{"compound": "AgNiF4", "space_group": "P21/c", "method": "PBE+U", "largest single-site spin moment (m_max) [μ_B]": 1.820}